formula, symmetry, system, theory, result
La2Zn3Al6, P31m, -, r2SCAN+SOC, density of electronic states g(E) within roughly 0.4 eV on either side of the Fermi level 0.270 states/eV per atom
Ta2Ru5Al3, P-1, "neutral Ru vacancy (VRu) (site 2 of 3), calculated in a cell of 30 atoms", SG4, density of electronic states g(E) within roughly 0.4 eV on either side of the Fermi level 0.452 states/eV per atom
In4Ga3AlSe8, P-42m, "neutral Se vacancy (VSe) (next to 1 Al and 1 Ga), calculated in a cell of 32 atoms", OFR2, density of electronic states g(E) within roughly 0.4 eV on either side of the Fermi level 0.158 states/eV per atom
ScTiRh, P4/nmm, -, optB88-vdW, density of electronic states g(E) within roughly 0.4 eV on either side of the Fermi level 1.028 states/eV per atom
Mg4RhAu2Ag, R-3m, "Sn replacing Mg (SnMg) (next to 3 Ag, 4 Au, 6 Mg and 1 Rh), 1 in every 16 substituted", r2SCAN+SOC, density of electronic states g(E) within roughly 0.4 eV on either side of the Fermi level 0.295 states/eV per atom
BaPtGa, P213, -, DFT-PBEsol, density of electronic states g(E) within roughly 0.4 eV on either side of the Fermi level 0.615 states/eV per atom; isotropic shear modulus μ (Hill approximation) 11.72 GPa; modulus of elasticity (Hill average) 32.93 GPa; single-crystal elastic constant C11 70.85 GPa; single-crystal elastic constant C12 51.38 GPa; single-crystal elastic constant C44 13.26 GPa
Hf4TiS4Se6, P3m1, "neutral Se interstitial, 45-atom cell", rVV10, density of electronic states g(E) within roughly 0.4 eV on either side of the Fermi level 0.167 states/eV per atom
HfTi4Te10, P-3m1, "neutral Ti vacancy (VTi) (site 1 of 2), calculated in a cell of 45 atoms", r2SCAN+D3(BJ)-ATM, density of electronic states g(E) within roughly 0.4 eV on either side of the Fermi level 0.481 states/eV per atom
Ti3InN, Cmmm, -, vdW-DF2, density of electronic states g(E) within roughly 0.4 eV on either side of the Fermi level 0.714 states/eV per atom
Rh2Ni5Al7, P2/m, "neutral Rh on the Al site (RhAl) (site 4 of 4), calculated in a cell of 28 atoms", r2SCAN+rVV10, density of electronic states g(E) within roughly 0.4 eV on either side of the Fermi level 0.500 states/eV per atom
WMoSi4C6, P3m1, "Bi replacing Si (BiSi) (site 1 of 4), 1 in every 16 substituted", DFT-PBEsol, density of electronic states g(E) within roughly 0.4 eV on either side of the Fermi level 0.338 states/eV per atom
6R-TaS2, -, "Cu replacing Ta (CuTa) (site 1 of 2), 1 in every 8 substituted", DFT-r2SCAN, density of electronic states g(E) within roughly 0.4 eV on either side of the Fermi level 0.481 states/eV per atom